Computed values

Formula & Space group & Theory & Remark & ΔE relative to P31c [meV per atom] \\
\hline
beta-silicon nitride & - & DFT (LDA) & doubtful: it includes the strain energy of another functional's geometry & -2.50 \\
germanium nitride & I$\bar{4}$3d, cubic & PBE+D3 & doubtful: it includes the strain energy of another functional's geometry & 48.20 \\
β-Sn3N4 & P63/m & r²SCAN+D3(BJ) & doubtful: it includes the strain energy of another functional's geometry & -6.37 \\